First-principles data

an adlayer of SiH on Si-terminated IrSi(011) (axes b < a < c), 1.57 nm² cell
functional: RPBE//rev-vdW-DF2
remark: not checked against measurements; at best metastable in rev-vdW-DF2; lies above a mixture of thinner and denser layers in rev-vdW-DF2
ΔE_f per adsorbate at 11.4 nm^-2 vs. SiH₄(g) and H₂(g), mean: -0.16 eV

NiAl(110) (Al/Ni termination) with a cyclopentadienyl adlayer, slab cell with a surface area of 0.94 nm²
functional: r2SCAN+rVV10//rev-vdW-DF2
remark: not checked against measurements; a forced packing, past saturation
ΔE_f per adsorbate at 6.4 nm^-2 vs. CH₄(g) and H₂(g), mean: 7.61 eV

an adlayer of atomic N on Al-terminated Al3Ti(110), 1.4 nm² cell
functional: rev-vdW-DF2
remark: not checked against measurements; lies above a mixture of thinner and denser layers in rev-vdW-DF2
integral formation energy per adsorbate at 2.1 nm⁻², referred to gaseous N₂: -1.40 eV
integral formation energy per adsorbate at 4.3 nm⁻², referred to gaseous N₂: -1.30 eV

atomic O adsorbed on Al-terminated γ-TiAl(110), slab cell with a surface area of 1.37 nm²
functional: rev-vdW-DF2
remark: not checked against measurements; the surface itself rearranges; may be far too high, as forms that rebuild the surface were set aside
integral formation energy per adsorbate at 19.0 nm⁻², referred to gaseous O₂: -4.66 eV

layer of atomic chlorine adsorbed on silicon-terminated C49-TiSi₂(021) (cell axes ordered a < c < b), slab cell with a surface area of 1.36 nm²
functional: optB88-vdW//rev-vdW-DF2
remark: not checked against measurements; the surface itself rearranges
integral formation energy per adsorbate at 8.8 nm⁻², referred to gaseous Cl₂: -2.07 eV

adlayer of MeCp on Al/Sc-terminated Al3Sc(111), slab cell with a surface area of 1.16 nm²
functional: r2SCAN+rVV10//rev-vdW-DF2
remark: not checked against measurements
ΔE_f per adsorbate at 0.9 nm^-2 vs. CH₄(g) and H₂(g), mean: 5.69 eV
ΔE_f per adsorbate at 1.7 nm^-2 vs. CH₄(g) and H₂(g), mean: 5.79 eV
ΔE_f per adsorbate at 2.6 nm^-2 vs. CH₄(g) and H₂(g), mean: 5.94 eV

TiN(100) (N/Ti termination) with a cyclopentadienyl adlayer, slab cell with a surface area of 1.07 nm²
functional: rev-vdW-DF2
remark: not checked against measurements
ΔE_f per adsorbate at 0.9 nm^-2 vs. CH₄(g) and H₂(g), mean: 4.79 eV
ΔE_f per adsorbate at 1.9 nm^-2 vs. CH₄(g) and H₂(g), mean: 4.76 eV
ΔE_f per adsorbate at 2.8 nm^-2 vs. CH₄(g) and H₂(g), mean: 4.73 eV
ΔE_f per adsorbate at 3.7 nm^-2 vs. CH₄(g) and H₂(g), mean: 5.13 eV

adlayer of dmap on Cu(111), 1.41 nm² cell, dmap: 1-dimethylamino-2-propoxide
functional: rev-vdW-DF2
remark: not checked against measurements; the surface itself rearranges; a forced packing, past saturation
average formation energy ΔE_form per adsorbed species at 5.7 adsorbates/nm², with gaseous CH₄, H₂O, NH₃ and H₂ as references: 5.55 eV

an adlayer of atomic C on Al-terminated Al3Ta(110), 1.4 nm² cell
functional: rev-vdW-DF2
remark: not checked against measurements; the surface itself rearranges; lies above a mixture of thinner and denser layers in rev-vdW-DF2
ΔE_f per adsorbate at 2.2 nm^-2 vs. CH₄(g) and H₂(g), mean: 2.47 eV
ΔE_f per adsorbate at 4.3 nm^-2 vs. CH₄(g) and H₂(g), mean: 2.31 eV
ΔE_f per adsorbate at 6.5 nm^-2 vs. CH₄(g) and H₂(g), mean: 2.17 eV
ΔE_f per adsorbate at 8.6 nm^-2 vs. CH₄(g) and H₂(g), mean: 2.09 eV

surface-bound SiCl on the (110) facet of molybdenum, slab cell with a surface area of 1.12 nm²
functional: optB88-vdW//rev-vdW-DF2
remark: at best metastable in rev-vdW-DF2
E_f/adsorbate (mean) at 0.9 per nm², gas references SiH₄, HCl and H₂: -2.38 eV
E_f/adsorbate (mean) at 12.5 per nm², gas references SiH₄, HCl and H₂: -1.40 eV

an adlayer of Cp on Ni/Si-terminated NiSi(111), 1.54 nm² cell
functional: RPBE//rev-vdW-DF2
remark: not checked against measurements; a forced packing, past saturation
ΔE_f per adsorbate at 4.5 nm^-2 vs. CH₄(g) and H₂(g), mean: 7.22 eV
ΔE_f per adsorbate at 5.2 nm^-2 vs. CH₄(g) and H₂(g), mean: 7.61 eV

CH₃O-covered Hf/N-terminated HfN(100), slab cell with a surface area of 1.03 nm²
functional: RPBE//rev-vdW-DF2
remark: not checked against measurements; lies above a mixture of thinner and denser layers in rev-vdW-DF2; the program warned about an electronic state
E_f/adsorbate (mean) at 2.9 per nm², gas references CH₄, H₂O and H₂: -0.27 eV
E_f/adsorbate (mean) at 3.9 per nm², gas references CH₄, H₂O and H₂: -0.24 eV
E_f/adsorbate (mean) at 5.8 per nm², gas references CH₄, H₂O and H₂: -0.21 eV